Simulation summary

PBEsol run on BaGa5 (space group P6/mmm), (11-20) face, 9.1 Å slab finished: surface formation energy = 0.65 J m-2
PBEsol run on Au5In2 (space group C2/c), (110) surface, 9.6 Å film (remark: doubtful: the cells may differ in a second way, such as a distortion that only some of them made, so their differences needn't come from the stated change) finished: surface formation energy = 0.82 J m-2
LDA run on AsNb3P2 (space group Fdd2), (100) face, 7.1 Å slab (remark: doubtful: it includes the strain energy of another functional's geometry) finished: surface formation energy = 2.52 J m-2
HSE06 run on Ru3Si2Zn (space group P4/mmm), (110) face, 8.2 Å slab (remark: doubtful: it includes the strain energy of another functional's geometry) finished: surface formation energy = 2.18 J m-2
PBEsol run on gamma-CsPbI3 (space group Pnma), (001) surface, 8.8 Å film finished: surface formation energy = 0.13 J m-2
r2SCAN run on SrAg2Zn (space group R-3m), (11-20) surface, 4.5 Å film finished: surface formation energy = 0.72 J m-2
WC run on AuCuPd4 (space group P4/mmm), (101) face, 10.7 Å slab (remark: doubtful: it includes the strain energy of another functional's geometry) finished: surface formation energy = 1.88 J m-2
PET-OMat-S (machine-learned potential) run on AlMo2Ti3 (space group P4/mmm), (110) face, 9.1 Å slab finished: surface formation energy = 1.94 J m-2
r2SCAN run on ordered InP0.5As0.5 (space group Pmc21), (010) face, 14.6 Å slab finished: surface formation energy = 0.52 J m-2
HISS run on CdSn3Te4 (space group P4/mmm), (110) face, 6.2 Å slab (remark: doubtful: it includes the strain energy of another functional's geometry) finished: surface formation energy = 0.12 J m-2
WC run on AlIrMgRh (space group F-43m), (110) face, 10.7 Å slab (remark: doubtful: it includes the strain energy of another functional's geometry) finished: surface formation energy = 2.14 J m-2
vdW-DF2 run on AlCoTi (space group P63/mmc), (10-10) face, 3.6 Å slab (remark: doubtful: it includes the strain energy of another functional's geometry) finished: surface formation energy = 1.98 J m-2
PBEsol run on Au2CuMg3Y3 (space group P-62m), (10-10) face, 13.0 Å slab finished: surface formation energy = 1.33 J m-2
r2SCAN run on B2 AlY, (110) face, 7.6 Å slab (remark: doubtful: it includes the strain energy of another functional's geometry) finished: surface formation energy = 1.23 J m-2
PET-MAD-S 1.6 (machine-learned potential) run on PbPo (space group Fm-3m), (110) surface, 9.3 Å film finished: surface formation energy = 0.19 J m-2
r2SCAN run on BaCa4Zn (space group P4/mmm), (110) face, 5.4 Å slab finished: surface formation energy = 0.45 J m-2
r2SCAN run on Ge7Ta10 (space group P-31m), (10-11) face, 8.4 Å slab finished: surface formation energy = 1.86 J m-2
HSE06 run on F6Tl2Zr (space group P-3m1), (10-10) face, 5.3 Å slab finished: surface formation energy = 0.11 J m-2
r2SCAN+SOC run on PSiTa (space group P4/nmm), (100) face, 6.8 Å slab finished: surface formation energy = 2.15 J m-2
HSE06 run on In3Se2 (space group Fdd2), (100) surface, 12.1 Å film (remark: doubtful: it includes the strain energy of another functional's geometry) finished: surface formation energy = 0.11 J m-2
PBEsol run on AgRhTi4 (space group P4/mmm), (110) face, 4.2 Å slab finished: surface formation energy = 2.09 J m-2
r2SCAN+D3(BJ) run on Hg3Zn2Te5 (space group C2), (100) surface, 10.0 Å film finished: surface formation energy = 0.55 J m-2
PBEsol run on CaGaNi2 (space group P63/mmc), (10-10) face, 3.5 Å slab finished: surface formation energy = 1.65 J m-2
vdW-DF-cx run on MoTa3 (space group Pmma), (100) face, 9.2 Å slab (remark: doubtful: it includes the strain energy of another functional's geometry) finished: surface formation energy = 3.02 J m-2
SevenNet-0 (machine-learned potential) run on CsRbSe4Y2 (space group P-6m2), (11-20) face, 4.2 Å slab finished: surface formation energy = 0.33 J m-2
BEEF-vdW run on SrMgPd2 (space group R-3m), (11-20) surface, 13.5 Å film (remark: doubtful: it includes the strain energy of another functional's geometry) finished: surface formation energy = 0.83 J m-2
MACE-MPA-0+D3(BJ) (machine-learned potential) run on Bi3CuO6 (space group P2/m), (110) face, 6.3 Å slab finished: surface formation energy = 0.60 J m-2
PBEsol run on Ru2Ta3W (space group Imma), (001) face, 6.7 Å slab finished: surface formation energy = 3.12 J m-2
PBEsol run on Ba6Pd2Zn (space group P-31m), (11-20) surface, 7.9 Å film finished: surface formation energy = 0.47 J m-2
r2SCAN+rVV10 run on NiGe (space group P4/nmm), (001) surface, 4.8 Å film finished: surface formation energy = 1.29 J m-2
WC run on RhNi3Al4 (space group P4/mmm), (110) surface, 10.2 Å film (remark: doubtful: it includes the strain energy of another functional's geometry) finished: surface formation energy = 1.81 J m-2
PBEsol run on FrLuSe2 (space group R-3m), (11-20) face, 6.2 Å slab finished: surface formation energy = 0.55 J m-2